Computed values

Within r2SCAN on HSE06 geometries, P on Si's site next to P on Si's site in alpha-quartz SiO2 (P3221) (charge +1, spin 1/2, about C1 symmetry, nucleus: O with 2 P at 1.50 to 1.93 Å, 1.93 Å from the atom with the most spin) (remark: this charge is never the stable one) is found to have a quadrupole coupling eQVzz/h of ¹⁷O of -6.51 MHz and a net spin on the atom (in its Voronoi cell) of 0.166 electrons.